Computed values

1. bare GaP(110), reaction AsH2C(CH3)3(g) → AsHC(CH3)3* + H* (dissociative adsorption; AsHC(CH3)3 goes to the Ga atom and H to the P atom) at two bonded surface atoms (bare Ga and bare P), simulation box cross-sectional area: 1.25 nm2: r²SCAN+rVV10 (remark: charges from the smooth valence density) Q$_{Bader}$ (gas-derived atoms, transition state) 0.00 e, Q$_{Bader}$ (gas-derived atoms, adsorbed products) -0.59 e
2. α-cristobalite SiO$_2$(101) with 4.9 Si-CH$_3$ per nm², etch step (*O)3Si(CH3) + HF(g) → (*O)2SiF(CH3) + *OH (HF breaking the Si-O back bond), simulation box with 1.63 nm² in-plane area: r²SCAN+rVV10 (remark: the saddle covers only a later part of the step; charges from the smooth valence density) combined Bader charge at the saddle point of the atoms originally in the gas phase -0.17 e